First-principles data

ZrTiSi4 in F222, neutral Zr vacancy, 36-atom cell; optB88-vdW; electronic DOS in a window of about ±0.4 eV centered on the Fermi energy: 0.429 states/eV per atom
In5AlP3As3 in Cm, monoclinic; DFT-PBEsol (remark: doubtful: it includes the strain energy of another functional's geometry); excess enthalpy over a mechanical mixture of Cm In2PAs and Cm Al2PAs: 13.55 meV atom⁻¹
Na2KSbS4 in I-42m, tetragonal; SevenNet-l3i5 (machine-learned potential); ω_max(Γ) of the simulation cell: 366.7 cm-1
Zr4SnHf3S16 in C2/m, monoclinic; DFT (LDA) (remark: doubtful: it includes the strain energy of another functional's geometry); excess enthalpy over a mechanical mixture of P2/m HfZrS4 and P2/m SnZrS4: 8.656 meV atom⁻¹
aluminum nitride (AlN) in F-43m, cubic, C_N defect, 1 in 27; DFT-PBEsol; total magnetization of the cell: 1 μB; maximum local spin moment: 0.328 μB
Ti2CO2 in I-4m2, (100) surface, 8.2 Å film; DFT-PBEsol (remark: doubtful: the gap is so narrow that the bands may be crossed or inverted); calculated bandgap energy: 0.06 eV
PbBi2Te4 in R3m; PET-MAD-S 1.6 (machine-learned potential) (remark: doubtful: it includes the strain energy of another functional's geometry); formation enthalpy: -0.32 eV per atom [lab value: PbBi2Te4 (R-3m): formation enthalpy = -150 kJ/mol]
PdTiZr2Si4 in Pm, monoclinic, Ge_Si defect (next to 2 Pd, 5 Si, 2 Ti and 3 Zr), 25% Ge; DFT-r2SCAN; electronic DOS in a window of about ±0.4 eV centered on the Fermi energy: 0.407 states/eV per atom
AlTaO4 in I41md; vdW-DF-C09; calculated smallest direct gap: 2.473 eV
NiAs-type chromium monotelluride; DFT (LDA); electronic DOS in a window of about ±0.4 eV centered on the Fermi energy: 0.816 states/eV per atom; spin polarization near the Fermi level: 16.94 %; maximum local spin moment: 3.058 μB [lab value: ordered moment = 2.45 μB (NiAs type, for Cr)]
LaCsS2 in R-3m, rhombohedral, v_Cs (q = 0) defect, under +2% of biaxial strain in the (0001) plane (on the ordered crystal's own axes), 28-atom cell; DFT-r2SCAN; total magnetization of the cell: 1 μB; maximum local spin moment: 0.086 μB
FeNi in P2/m, monoclinic, (001) face, 14.4 Å film; DFT-PBE; surface energy: 1.98 J/m^2